DFT results

r2SCAN run on SrCa₈Rh₂ in C2/m finished: V/N = 37 Å^3/atom
r2SCAN run on Ca3Pd7Si4 in C2/m finished: V/N = 17 Å^3/atom